The Mössbauer signal from 151Eu nuclei in EuGdMg2 intermetallic in P4/mmm, No. 123 was studied in DFT-r2SCAN, where its Eu Mössbauer isomer shift with respect to EuF3 equals -7.1 mm/s, its Eu quadrupole coupling constant equals -6.85 mm/s, its electric field gradient (EFG) Vzz at europium nuclei equals -5.45 ×10²¹ V/m² and its EFG asymmetry parameter η at the Eu site equals 0.07.

Within DFT-r2SCAN, the 151Eu Mössbauer spectrum of Rb7EuFe6O2(PO4)8 in P-1 is found to have a Eu Mössbauer isomer shift with respect to EuF3 of 1.1 mm/s.

The Mössbauer signal from 151Eu nuclei in EuSn intermetallic in Cmcm, No. 63 was studied in DFT-r2SCAN, where its Eu Mössbauer isomer shift with respect to EuF3 equals -9.9 mm/s, its Eu quadrupole coupling constant equals -4.06 mm/s, its electric field gradient (EFG) Vzz at europium nuclei equals -3.23 ×10²¹ V/m² and its EFG asymmetry parameter η at the Eu site equals 0.08.

The 151Eu Mössbauer spectrum of EuZn2Sn2 in P4/nmm was studied in DFT-r2SCAN, where its Eu Mössbauer isomer shift with respect to EuF3 equals -12.5 mm/s, its Eu quadrupole coupling constant equals 4.66 mm/s, its electric field gradient (EFG) Vzz at europium nuclei equals 3.71 ×10²¹ V/m² and its EFG asymmetry parameter η at the Eu site equals 0.00.

Within DFT-r2SCAN, the Mössbauer signal from 151Eu nuclei in EuLi2GeS4 in I-42m, No. 121 is found to have a Eu Mössbauer isomer shift with respect to EuF3 of -13.4 mm/s, a Eu quadrupole coupling constant of -1.82 mm/s, an electric field gradient (EFG) Vzz at europium nuclei of -1.45 ×10²¹ V/m² and an EFG asymmetry parameter η at the Eu site of 0.00.

Within DFT-r2SCAN, the 151Eu Mössbauer spectrum of EuCu5 in P6/mmm is found to have a Eu Mössbauer isomer shift with respect to EuF3 of -5.4 mm/s, a Eu quadrupole coupling constant of 13.47 mm/s, an electric field gradient (EFG) Vzz at europium nuclei of 10.7 ×10²¹ V/m² and an EFG asymmetry parameter η at the Eu site of 0.00.

The Mössbauer signal from 151Eu nuclei in ZnEuSbF in P4/nmm, No. 129 was studied in DFT-r2SCAN, where its Eu Mössbauer isomer shift with respect to EuF3 equals -13.5 mm/s, its Eu quadrupole coupling constant equals 8.93 mm/s, its electric field gradient (EFG) Vzz at europium nuclei equals 7.10 ×10²¹ V/m² and its EFG asymmetry parameter η at the Eu site equals 0.01.

Within DFT-r2SCAN, the 151Eu Mössbauer spectrum of Eu2FeH6 in Fm-3m is found to have a Eu Mössbauer isomer shift with respect to EuF3 of -10.5 mm/s and a Eu quadrupole coupling constant of 0.00 mm/s.

Within DFT-r2SCAN, the Mössbauer signal from 151Eu nuclei in rhombohedral Mo6EuS8 is found to have a Eu Mössbauer isomer shift with respect to EuF3 of -9.7 mm/s, a Eu quadrupole coupling constant of -18.94 mm/s, an electric field gradient (EFG) Vzz at europium nuclei of -15.1 ×10²¹ V/m² and an EFG asymmetry parameter η at the Eu site of 0.02.

Within DFT-r2SCAN, the Mössbauer signal from 151Eu nuclei in EuBi2S4 (europium bismuth sulfide) in Pnma, No. 62 is found to have a Eu Mössbauer isomer shift with respect to EuF3 of -12.0 mm/s, a Eu quadrupole coupling constant of -4.51 mm/s, an electric field gradient (EFG) Vzz at europium nuclei of -3.59 ×10²¹ V/m² and an EFG asymmetry parameter η at the Eu site of 0.57.

Within DFT-r2SCAN, the Mössbauer signal from 151Eu nuclei in EuVF6 (europium vanadium fluoride) in R-3, No. 148 is found to have a Eu Mössbauer isomer shift with respect to EuF3 of -4.2 mm/s.

The Mössbauer signal from 151Eu nuclei in PbEu2S3 (lead europium sulfide) in P-3m1, No. 164 was studied in r2SCAN+rVV10, where its Eu Mössbauer isomer shift with respect to EuF3 equals -10.7 mm/s, its Eu quadrupole coupling constant equals 0.85 mm/s, its electric field gradient (EFG) Vzz at europium nuclei equals 0.68 ×10²¹ V/m² and its EFG asymmetry parameter η at the Eu site equals 0.00.

The Mössbauer signal from 151Eu nuclei in EuRb3Si2O7 in P6_3/mmc, No. 194 was studied in DFT-r2SCAN, where its Eu Mössbauer isomer shift with respect to EuF3 equals 1.7 mm/s.

The Mössbauer signal from 151Eu nuclei in Eu2CuS2O14Te2 in P-1, No. 2 was studied in DFT-r2SCAN, where its Eu Mössbauer isomer shift with respect to EuF3 equals 0.0 mm/s.

The 151Eu Mössbauer spectrum of Rb2EuCl5 in Pnma was studied in r2SCAN+rVV10, where its Eu Mössbauer isomer shift with respect to EuF3 equals -0.8 mm/s.

The Mössbauer signal from 151Eu nuclei in TlEuMo2O8 (thallium europium molybdenum oxide) in Pbcn, No. 60 was studied in DFT-r2SCAN, where its Eu Mössbauer isomer shift with respect to EuF3 equals 1.7 mm/s.

Within DFT-r2SCAN, the Mössbauer signal from 151Eu nuclei in EuGe (europium germanide) in Cmcm, No. 63 is found to have a Eu Mössbauer isomer shift with respect to EuF3 of -8.3 mm/s, a Eu quadrupole coupling constant of -4.32 mm/s, an electric field gradient (EFG) Vzz at europium nuclei of -3.44 ×10²¹ V/m² and an EFG asymmetry parameter η at the Eu site of 0.30.

Within r2SCAN+rVV10, the 151Eu Mössbauer spectrum of Sr2Eu2Bi2O in I4/mmm is found to have a Eu Mössbauer isomer shift with respect to EuF3 of -9.2 mm/s, a Eu quadrupole coupling constant of -28.83 mm/s, an electric field gradient (EFG) Vzz at europium nuclei of -22.9 ×10²¹ V/m² and an EFG asymmetry parameter η at the Eu site of 0.17.

The Mössbauer signal from 151Eu nuclei in EuRbAsS3 in P2_1/c, No. 14 was studied in r2SCAN+rVV10, where its Eu Mössbauer isomer shift with respect to EuF3 equals -12.1 mm/s, its Eu quadrupole coupling constant equals 10.81 mm/s, its electric field gradient (EFG) Vzz at europium nuclei equals 8.60 ×10²¹ V/m² and its EFG asymmetry parameter η at the Eu site equals 0.70.

Within DFT-r2SCAN, the Mössbauer signal from 151Eu nuclei in CuEuTeF in P4/nmm, No. 129 is found to have a Eu Mössbauer isomer shift with respect to EuF3 of -13.9 mm/s, a Eu quadrupole coupling constant of 6.84 mm/s, an electric field gradient (EFG) Vzz at europium nuclei of 5.44 ×10²¹ V/m² and an EFG asymmetry parameter η at the Eu site of 0.00.

Within r2SCAN+rVV10, the Mössbauer signal from 151Eu nuclei in EuCl3·6H2O in P2/c, No. 13 is found to have a Eu Mössbauer isomer shift with respect to EuF3 of 1.6 mm/s.

The Mössbauer signal from 151Eu nuclei in ZnEu2Si2O7 in P-42_1m, No. 113 was studied in DFT-r2SCAN, where its Eu Mössbauer isomer shift with respect to EuF3 equals -14.2 mm/s, its Eu quadrupole coupling constant equals -14.87 mm/s, its electric field gradient (EFG) Vzz at europium nuclei equals -11.8 ×10²¹ V/m² and its EFG asymmetry parameter η at the Eu site equals 0.03.

The Mössbauer signal from 151Eu nuclei in SrEuCN2I2 in Cm, No. 8 was studied in DFT-r2SCAN, where its Eu Mössbauer isomer shift with respect to EuF3 equals -13.3 mm/s, its Eu quadrupole coupling constant equals 9.85 mm/s, its electric field gradient (EFG) Vzz at europium nuclei equals 7.84 ×10²¹ V/m² and its EFG asymmetry parameter η at the Eu site equals 0.72.

The Mössbauer signal from 151Eu nuclei in Eu2AlTiO6 (europium aluminum titanium oxide) in P2_1/c, No. 14 was studied in DFT-r2SCAN, where its Eu Mössbauer isomer shift with respect to EuF3 equals -6.4 mm/s.

The Mössbauer signal from 151Eu nuclei in EuGdP2O8 in I-4m2, No. 119 was studied in DFT-r2SCAN, where its Eu Mössbauer isomer shift with respect to EuF3 equals 1.3 mm/s.

Within DFT-r2SCAN, the Mössbauer signal from 151Eu nuclei in Eu3Ir4Ge4 (europium iridium germanide) in I-43m, No. 217 is found to have a Eu Mössbauer isomer shift with respect to EuF3 of -8.4 mm/s, a Eu quadrupole coupling constant of -41.36 mm/s and an electric field gradient (EFG) Vzz at europium nuclei of -32.9 ×10²¹ V/m².

The 151Eu Mössbauer spectrum of EuCuSeF in P4/nmm was studied in DFT-r2SCAN, where its Eu Mössbauer isomer shift with respect to EuF3 equals -13.6 mm/s, its Eu quadrupole coupling constant equals 2.61 mm/s, its electric field gradient (EFG) Vzz at europium nuclei equals 2.08 ×10²¹ V/m² and its EFG asymmetry parameter η at the Eu site equals 0.00.

Within DFT-r2SCAN, the Mössbauer signal from 151Eu nuclei in EuVO4 (europium vanadium oxide) in I4_1/amd, No. 141 is found to have a Eu Mössbauer isomer shift with respect to EuF3 of 1.6 mm/s.

The Mössbauer signal from 151Eu nuclei in EuPdCd intermetallic in Pnma, No. 62 was studied in DFT-r2SCAN, where its Eu Mössbauer isomer shift with respect to EuF3 equals -6.6 mm/s, its Eu quadrupole coupling constant equals 7.47 mm/s, its electric field gradient (EFG) Vzz at europium nuclei equals 5.94 ×10²¹ V/m² and its EFG asymmetry parameter η at the Eu site equals 0.44.

The Mössbauer signal from 151Eu nuclei in EuBi2 intermetallic in Cmcm, No. 63 was studied in r2SCAN+rVV10, where its Eu Mössbauer isomer shift with respect to EuF3 equals -10.2 mm/s, its Eu quadrupole coupling constant equals 1.15 mm/s, its electric field gradient (EFG) Vzz at europium nuclei equals 0.92 ×10²¹ V/m² and its EFG asymmetry parameter η at the Eu site equals 0.85.

The 151Eu Mössbauer spectrum of LiEuGe2 in Pnma was studied in DFT-r2SCAN, where its Eu Mössbauer isomer shift with respect to EuF3 equals -8.9 mm/s, its Eu quadrupole coupling constant equals 10.50 mm/s, its electric field gradient (EFG) Vzz at europium nuclei equals 8.35 ×10²¹ V/m² and its EFG asymmetry parameter η at the Eu site equals 0.89.

The Mössbauer signal from 151Eu nuclei in EuLiFr2At6 in Fm-3m, No. 225 was studied in r2SCAN+rVV10, where its Eu Mössbauer isomer shift with respect to EuF3 equals -5.7 mm/s and its Eu quadrupole coupling constant equals 0.11 mm/s.